First-principles data

interstitial O near the amorphous-SiO2-on-amorphous-InGaZnO4 interface (model 2), at a depth of 4.0 Å in amorphous InGaZnO4 from interface 2, first shell of 2 In + 1 Zn for defect charge +2 and 2 In + 1 Zn for -2 | HISS (remark: one site in one model; shallow levels aren't counted; the defect moves or rebonds away from this site) | lowest-formation-energy charge state with the Fermi level at the valence band edge of amorphous InGaZnO4 2 e | stable defect charge for the Fermi level at the bottom of the conduction band of amorphous InGaZnO4 -2 e